First-principles data

Im-3m Na(100) on Fm-3m PrN(100) by r2SCAN+rVV10 with HSE06 band edges (remark: this method failed a lab check: a barrier's change between two metals on one substrate; 4f levels left out) → electron barrier -0.45 eV, hole barrier 0.86 eV
cubic PtIn2(110)/rhombohedral LaAlO3(10-14) interface by r2SCAN+rVV10 → shortest distance across 2.20 Å, interface dipole 0.75 eV
cubic BeTe(110)/tetragonal MgSiAs2(110) interface by r2SCAN+rVV10 (remark: this method missed its lab check) → valence offset (film less substrate) 0.29 eV, conduction offset (film less substrate) 0.88 eV
cubic TiW(100) [bcc (100)] on a cubic GeTe(100) substrate by r2SCAN+rVV10 with HSE06 band edges (remark: this method failed a lab check: a barrier's change between two metals on one substrate) → electron barrier 0.42 eV, hole barrier -0.14 eV
Fm-3m Rb2Te(111) on Fd-3m MgRh2O4(111) by r2SCAN+rVV10 with HSE06 band edges → valence offset (film less substrate) -0.19 eV, conduction offset (film less substrate) -0.78 eV
Zr5Si3 on Ge(001) by r2SCAN with HSE06 band edges → electron barrier 0.54 eV, hole barrier 0.11 eV
TiGe2 on H-terminated diamond(111) by r2SCAN meta-GGA → interface energy 0.47 J/m²
monoclinic Ta2Se3(10-1)/monoclinic TiS3(001) interface by r2SCAN+rVV10 → shortest distance across 3.13 Å, interface dipole -0.41 eV
cubic Ca(100) on an orthorhombic Bi2TeO6(010) substrate by r2SCAN+rVV10 with HSE06 band edges (remark: this method failed a lab check: a barrier's change between two metals on one substrate) → electron barrier 1.15 eV, hole barrier 1.81 eV
La2SiO5(−101)/Tl(0001) interface by r2SCAN+rVV10 → spacing 2.40 Å
cubic Tm2O3(110)/cubic ZrO2(110) interface by r2SCAN+rVV10 → work of separation 3.36 J/m², shortest distance across 2.09 Å, interface dipole -0.73 eV
GaN/Al0.5625Ga0.4375N on GaN(0001) by HSE06+SOC → electron barrier from the first layer into the second 0.648 eV, computed first layer's gap 3.223 eV, computed second layer's gap 4.217 eV
film of Nb3Mo on a-HfO2 by r2SCAN meta-GGA (remark: a learned potential made the glass) → work function of the parted electrode 3.842 eV, unrelaxed work of separation 3.044 J/m²
orthorhombic Ag2GeS3(110)/tetragonal HgCdTe2(001) [zincblende (100)] interface by r2SCAN+rVV10 → work of separation 0.47 J/m², shortest distance across 2.78 Å, interface dipole 0.93 eV
rhombohedral MoS2(0001)/rhombohedral Bi2Te3(0001) interface by r2SCAN+rVV10 → work of separation 0.26 J/m², shortest distance across 3.47 Å, interface dipole 0.20 eV
ReB2/ZnS(001) interface by r2SCAN meta-GGA → interface energy 2.82 J/m²
hexagonal LiPd(0001)/cubic ZrC(100) interface by r2SCAN+rVV10 → work of separation 2.22 J/m², shortest distance across 2.10 Å, contact potential 1.15 eV
film of crystalline Ta3Ni on a-ZrO2, interfacial oxygen 2 nm⁻² by r2SCAN meta-GGA (remark: a learned potential made the glass; this method failed its lab check) → effective work function 3.708 eV
Si-site C at the interface of TiSi2(010) (C54 structure) with silicon (001), incorporated dose: 1.35x10^14 at/cm2 by HSE06 hybrid DFT (remark: another sort of site lies lower; an idealized interface; the same calculation in r2SCAN failed its lab check) → electron barrier 0.46 eV, hole barrier 0.69 eV
ScPt3 on In2AsP(001) by r2SCAN meta-GGA → interface energy 0.55 J/m²
hexagonal YSi2(11-20) on an orthorhombic Pb3O4(110) substrate by r2SCAN+rVV10 with HSE06 band edges (remark: this method failed a lab check: a barrier's change between two metals on one substrate) → electron barrier 0.52 eV, hole barrier 1.22 eV
Fd-3m C(100) on P42/mmc PtS(101) by r2SCAN+rVV10 with HSE06 band edges → valence offset (film less substrate) -0.30 eV, conduction offset (film less substrate) 3.44 eV
AuGa2/α-Ga2O3(0001) interface by r2SCAN with HSE06 band edges (remark: this method failed its lab check) → electron barrier 0.90 eV, hole barrier 3.72 eV
cubic Cu3Au(110)/cubic YNiSb(110) interface by r2SCAN+rVV10 (remark: this method failed a lab check: work of separation) → work of separation 2.51 J/m²